| crystal | space group | functional | hole effective mass (harmonic mean over directions) [m₀] |
|---|---|---|---|
| CdZn$_{4}$S$_{2}$Se$_{3}$ | R3m, #160 | r2SCAN meta-GGA | 0.322 |
| ScBi3Se6 | P21/m | SOGGA | 0.855 |